Calculated properties

With optB88-vdW//rev-vdW-DF2, we obtain for SiH4* → SiH3* + H* on CoSi(100) (Co/Si-terminated) with 0.6 nm⁻² of preadsorbed 1,4-diisopropyl-1,4-diazabutadiene (1.56 nm² cell, iPr-dad: 1,4-diisopropyl-1,4-diazabutadiene) (remark: the same calculation in rev-vdW-DF2 missed its lab check on clean surfaces' barriers; an adsorbed state may be short-lived; the saddle has no imaginary mode on a rigid slab; the saddle is mainly another motion than the bond's breaking) an activation barrier relative to the adsorbed reactant of 0.15 eV. Calculations on the reaction Ni(CH2CHCH2)2* → Ni(CH2CHCH2)(CH2CHCH)* + H* on Ni/Si-terminated NiSi(010) (axes b < a < c) with r²SCAN+rVV10//rev-vdW-DF2 (remark: the same calculation in rev-vdW-DF2 missed its lab check) yield an activation barrier relative to the adsorbed reactant of 1.15 eV and a TS energy vs. gas-phase reactant of -2.85 eV.